1. InGa4Sb5 (R3m), -1.2% biaxial strain in the (0001) plane: DFT (r2SCAN) strain energy 3.158 meV atom⁻¹, average of the two in-plane principal stresses (tension taken as positive) -1.433 GPa
2. rhombohedral AgBiBr<sub>6</sub>Li<sub>2</sub> (#146), +2% biaxial strain in the (0001) plane: DFT (LDA) strain energy 2.649 meV atom⁻¹, average of the two in-plane principal stresses (tension taken as positive) 0.834 GPa
3. rhombohedral As<sub>2</sub>In<sub>5</sub>Sb<sub>3</sub> (#160), +0.75% biaxial strain in the (11-20) plane: PET-OMAD-S (machine-learned potential) strain energy 0.972 meV atom⁻¹, average of the two in-plane principal stresses (tension taken as positive) 0.639 GPa
4. monoclinic SSe<sub>3</sub>TeZn<sub>5</sub> (#8), +1% biaxial strain in the (001) plane: DFT-PBEsol strain energy 1.188 meV atom⁻¹, average of the two in-plane principal stresses (tension taken as positive) 0.831 GPa
5. rhombohedral Al<sub>4</sub>InP<sub>4</sub>Sb (#160), -3% uniaxial strain along [11-20]: DFT (LDA) strain energy 7.107 meV atom⁻¹, uniaxial normal stress (compression negative) -3.196 GPa
6. trigonal C<sub>2</sub>HfSi (#156), +1% uniaxial strain along [0001]: OFR2 strain energy 0.664 meV atom⁻¹, uniaxial normal stress (compression negative) 1.759 GPa
7. tetragonal AsB<sub>2</sub>P (#122), -4.5% uniaxial strain along [110]: PBEsol+D3 strain energy 30.69 meV atom⁻¹, uniaxial normal stress (compression negative) -17.87 GPa
8. orthorhombic O<sub>3</sub>SnSr (#74), +6.75% shear strain between [001] and [100]: DFT-PBEsol strain energy 10.42 meV atom⁻¹, τ 3.910 GPa
9. tetragonal Ge<sub>2</sub>Si<sub>3</sub>Sn (#119), -1.2% uniaxial strain along [001]: DFT-PBEsol strain energy 0.980 meV atom⁻¹, uniaxial normal stress (compression negative) -1.079 GPa
10. monoclinic Mg<sub>2</sub>O<sub>3</sub>Zn (#9), -1.2% biaxial strain in the (001) plane: DFT (r2SCAN) strain energy 2.864 meV atom⁻¹, average of the two in-plane principal stresses (tension taken as positive) -3.271 GPa
11. trigonal CaSn<sub>2</sub> (#164), +3% uniaxial strain along [11-20]: PET-OMat-S (machine-learned potential) strain energy 2.864 meV atom⁻¹, uniaxial normal stress (compression negative) 0.878 GPa
12. In2Ga2Se3Te (Cm), +1% biaxial strain in the (100) plane: rVV10 strain energy 1.381 meV atom⁻¹, average of the two in-plane principal stresses (tension taken as positive) 0.739 GPa
13. tetragonal AlCuSe<sub>4</sub>Sn (#82), +2% biaxial strain in the (001) plane: DFT-PBEsol strain energy 3.001 meV atom⁻¹, average of the two in-plane principal stresses (tension taken as positive) 0.959 GPa
14. trigonal Ge<sub>7</sub>SiSn<sub>4</sub> (#156), -3% biaxial strain in the (0001) plane: BLYP (remark: doubtful) strain energy 16.44 meV atom⁻¹
15. Ga5P2As2Sb (R3m), +0.5% biaxial strain in the (10-10) plane: DFT-PBEsol strain energy 0.393 meV atom⁻¹, average of the two in-plane principal stresses (tension taken as positive) 0.627 GPa
16. NaAg₂ScCl₆ (No. 148), under uniaxial strain of -2% in the [11̄00] direction: DFT-PBEsol strain energy 0.774 meV atom⁻¹, uniaxial normal stress (compression negative) -0.525 GPa
17. tetragonal S<sub>2</sub>TeZn<sub>3</sub> (#119), -1% uniaxial strain along [001]: PET-OMat-S (machine-learned potential) strain energy 0.321 meV atom⁻¹, uniaxial normal stress (compression negative) -0.422 GPa
18. orthorhombic Mg<sub>3</sub>O<sub>4</sub>Zn (#65), -2% biaxial strain in the (001) plane: DFT (r2SCAN) strain energy 9.842 meV atom⁻¹, average of the two in-plane principal stresses (tension taken as positive) -8.426 GPa
19. tetragonal Cl<sub>4</sub>OW (#79), +0.5% biaxial strain in the (001) plane: DFT (LDA) strain energy 0.143 meV atom⁻¹, average of the two in-plane principal stresses (tension taken as positive) 0.240 GPa
20. La5Ag (P4/mmm), +3% biaxial strain in the (110) plane: PET-OMat-S (machine-learned potential) strain energy 8.214 meV atom⁻¹, average of the two in-plane principal stresses (tension taken as positive) 1.237 GPa
21. half-Heusler RuSbTa, +1.2% uniaxial strain along [001]: DFT-PBEsol strain energy 1.580 meV atom⁻¹, uniaxial normal stress (compression negative) 2.293 GPa
22. AgAlS2 (P3m1), -1.6% biaxial strain in the (11-20) plane: DFT-PBEsol strain energy 5.201 meV atom⁻¹, average of the two in-plane principal stresses (tension taken as positive) -2.895 GPa
23. Tl2BaSn2Te4 (C2/m), +3% uniaxial strain along [010], other dimensions held: MACE-MPA-0 (machine-learned potential) strain energy 3.791 meV atom⁻¹, uniaxial normal stress (compression negative) 1.017 GPa
24. cubic BaF<sub>2</sub> (#225), -3% biaxial strain in the (001) plane: DFT-PBEsol strain energy 11.98 meV atom⁻¹, average of the two in-plane principal stresses (tension taken as positive) -3.079 GPa
25. cubic Ag<sub>3</sub>HfNaS<sub>4</sub> (#215), +2.25% shear strain between [001] and [110]: MACE-MPA-0+D3(BJ) (machine-learned potential) strain energy 0.374 meV atom⁻¹, τ 0.217 GPa
26. tetragonal GeSi (#115), +3% uniaxial strain along [100]: DFT-PBEsol strain energy 8.088 meV atom⁻¹, uniaxial normal stress (compression negative) 3.962 GPa
27. kesterite Cu<sub>2</sub>GeS<sub>4</sub>Zn (#82), +2% biaxial strain in the (100) plane: DFT-PBEsol strain energy 4.466 meV atom⁻¹, average of the two in-plane principal stresses (tension taken as positive) 1.947 GPa
28. tetragonal Al<sub>2</sub>GaN<sub>3</sub> (#119), -1% biaxial strain in the (001) plane: DFT-PBEsol strain energy 1.896 meV atom⁻¹, average of the two in-plane principal stresses (tension taken as positive) -2.772 GPa
29. orthorhombic AlO<sub>4</sub>W (#65), +2% biaxial strain in the (001) plane: PET-OMAD-S (machine-learned potential) strain energy 11.89 meV atom⁻¹, average of the two in-plane principal stresses (tension taken as positive) 9.230 GPa
30. Cs3AgTe (P63/m), -1.5% uniaxial strain along [0001]: DFT (LDA) strain energy 1.052 meV atom⁻¹, uniaxial normal stress (compression negative) -0.534 GPa
31. NaKInGaF6 (F-43m), +3% shear strain between [001] and [110]: PET-OMat-S+D3(BJ) (machine-learned potential) strain energy 0.678 meV atom⁻¹, τ 0.500 GPa
32. Zr3S2Se4 (P-3m1), +2% biaxial strain in the (0001) plane, other dimensions held: GFN1-xTB (tight binding) (remark: doubtful: it relaxed to a cell whose proportions differ from the given one's by over 8%) strain energy 6.712 meV atom⁻¹, average of the two in-plane principal stresses (tension taken as positive) 2.199 GPa